Calculated properties

SiO2(101) surface in the α-cristobalite phase with a silanol number of 4.9 OH/nm² (single silanols), etch step (*O)TiF3 + H2O(g) → *OH + TiF3(OH)(g) (H2O breaking the last Ti-O back bond; once the site has reacted with 2 HF; Ti in place of the reacting Si atom; the site also has a dative bond to *OH), periodic slab with a lateral area of 1.63 nm² by RPBE//r2SCAN+rVV10 (remark: not checked against measurements) → binding energy of the reactant to the surface (negative if bound) -0.27 eV, energy of reaction for infinitely separated reactants and products -0.05 eV, net energy change from separated reactants to separated products at the best site located -0.08 eV, energy of the adsorbed products relative to the separated reactants -0.18 eV, desorption energy of the gas-phase product 0.13 eV
Ru(EtCp)2 adsorbed on amorphous Al2O3 with 7.2 F per nm², molecular adsorbate, areal density 0.45 nm⁻² by RPBE-D3//r2SCAN+rVV10 (remark: not checked against measurements; one small patch, and a learned potential made the glass; the surface is metastable, as it has a lower form) → adsorbate binding energy Eb (more negative = stronger binding) -1.22 eV
wurtzite Al0.67Sc0.33N(0001) capacitor with short-circuited Mo(110) electrodes, 8 cation planes thick, ordered alloy with zigzag chains of the rarer cation, bcc Mo strained to fit the film, abrupt single-domain model, with Al in place of the metal of the electrode's first plane at its top interface, at the top electrode by spin-polarized r2SCAN+rVV10 on geometries relaxed without spin (remark: the same calculation in r2SCAN+rVV10 missed its lab check; an electrode reconstructed; includes any change in the interface's bonding) → n-type Schottky barrier for P away from the electrode relative to P toward it -0.65 eV
dicobalt hexacarbonyl tert-butylacetylene adsorbed on hydroxylated β-Ga2O3(010), with 5.8 terminal OH and 5.8 bridging OH per nm², molecular adsorbate, areal density 0.73 nm⁻² by r2SCAN+rVV10 → q_ads (Bader, net) -0.02 e, vacuum level shift upon adsorption 0.01 eV
surface reaction CH3CH(ads) + O(ads) → CH3C(ads) + OH(ads) on Ir(100) by r2SCAN+rVV10//rev-vdW-DF2 (remark: not checked against measurements) → reaction energy with each species adsorbed separately -0.96 eV
the reaction AlH(CH3)2* → Al(CH3)2* + H* on Al-terminated RuAl(100) precovered with 1.9 tmm per nm², 1.07 nm² cell, tmm: trimethylenemethane by optB88-vdW//rev-vdW-DF2 (remark: the same calculation in rev-vdW-DF2 missed its lab check on clean surfaces' barriers) → Ea from the adsorbed reactant 1.51 eV, reverse reaction barrier with respect to separately adsorbed products 0.78 eV, ETS relative to the gas-phase reactant -0.50 eV, ΔETS relative to the clean surface (gas-phase reference for both) 0.42 eV
amorphous oxide with a metal composition of In:Ga:Zn = 2:1:2, O atom (bonded to 1 In and 2 Ga; 3.43 Å from the defect) at an O vacancy (charge +2; the missing O was bonded to 2 In and 1 Ga; nearest metals Ga at 2.0 Å, In at 2.4 Å, In at 2.4 Å, Zn at 3.1 Å and Ga at 3.3 Å) by LAK on r2SCAN geometries (remark: such values missed their lab check; a learned potential made the glass) → ¹⁷O QCC (C_Q) 4.80 MHz
NiSi(010) surface step SiH2CH2CHCH2(ad) → SiHCH2CHCH2(ad) + H(ad) (Ni/Si-terminated, cell edges b < a < c) by optB88-vdW//rev-vdW-DF2 (remark: not checked against measurements) → reaction energy with each species adsorbed separately -0.22 eV
clean Co(0001) surface, surface Co atom (bonded to 9 Co, and to Cl and Ta of the adsorbate; 0.1 Å above the adsorbate-free surface's top heavy atom) beside the adsorbed product of the step TaCl5 → TaCl4* + Cl*, adsorption density 1.19 nm⁻² by r2SCAN ΔSCF on r2SCAN+rVV10 geometries (remark: its lab check passed, but had no case like this; its calibration, in a metal, may not carry over; the product may have lower forms; about the mean of a spin-split line) → Co 2p3/2 core-level binding energy (CLBE, Fermi-level reference, aligned to one measured peak) 778.30 eV
indium gallium oxide (amorphous, 1 In per 1 Ga), O atom (bonded to 3 Ga; 3.95 Å from the defect) at an O vacancy (charge 0; the missing O was bonded to 3 Ga; nearest metals Ga at 1.4 Å, Ga at 1.9 Å, Ga at 2.3 Å, In at 3.4 Å and Ga at 3.7 Å) by r2SCAN (remark: not checked against measurements; a learned potential made the glass; with the core hole its sign may differ) → initial-state O 1s binding energy relative to the average for oxygen in the defect-free film 0.20 eV, O 1s BE shift (initial state only, same atom, defective minus pristine) 0.08 eV
baddeleyite-type HfO2, (Sc_Hf + Cu_i) complex, charge -1, spin 1/2, about C1 symmetry, nucleus: Hf with 7 O at 2.08 to 2.26 Å and 1 Cu at 2.68 Å, 2.68 Å from the atom with the most spin by r2SCAN on HSE06 geometries (remark: this charge is never the stable one) → Voronoi atomic spin population ρ 0.093 electrons
the reaction CH3CH(CH3)OH* → CH3CH(CH2)OH* + H* on Rh(111) precovered with 2.5 Me-amd per nm², 1.57 nm² cell, Me-amd: N,N'-dimethylacetamidinate by rev-vdW-DF2 (remark: this method missed its lab check on clean surfaces' barriers) → Ea from the adsorbed reactant 0.79 eV
SiH2I2 adsorbed on Si-terminated tetragonal MoSi2(112) precovered with 3.6 (Cp) per nm², simulation cell of 1.65 nm² in the surface plane by r2SCAN+rVV10//rev-vdW-DF2 (remark: the same calculation in rev-vdW-DF2 missed its lab check on clean surfaces; the search may have missed a lower arrangement of the layer) → adsorption energy ΔE_ads (exothermic negative) -0.43 eV
octafluorocyclobutane adsorbed on fluorinated rutile SnO2(110), with 4.7 terminal F and 4.7 bridging F per nm², molecular adsorbate, areal density 0.78 nm⁻² by r2SCAN+rVV10 → shortest adsorbate-surface F···F contact (non-bonded) 2.75 Å
O vacancy decorated with 2 H near the interface of amorphous SiO2 on amorphous InGaZnO4 (model no. 2), 5.7 Å deep in a-SiO2, measured from interface 2 by r2SCAN (remark: one site in one model; includes a wider rearrangement of the stack; not checked against measurements) → binding energy (positive if bound) relative to 2 separate atoms of interstitial H 5.0 Å into the amorphous SiO2, Fermi level at the CBM of amorphous InGaZnO4 0.36 eV
clean Ru(10-10) surface, recoil ejection of Ru from the surface, single trajectory, 8.388 eV recoil of the topmost Ru atom along the outward surface normal, 8 Ru–Ru bonds to the substrate, cell area 0.92 nm², T = 0 K by r2SCAN molecular dynamics → maximum attractive force on the departing Ru atom 3.15 eV/Å, upward shift of the ruthenium atom where the force is largest 1.28 Å, emission angle with respect to the normal at the moment the ruthenium escapes the surface 2 °, E∥ of Ru as it clears the surface 0.00 eV, total kinetic energy of the slab atoms at the moment the Ru comes clear 0.36 eV, maximum substrate atom displacement at the moment of Ru escape 0.09 Å